Simulation summary

[r²SCAN+rVV10] InGa2N3 (Cmc21): elastic shear modulus = 90 GPa, Young's modulus E = 231 GPa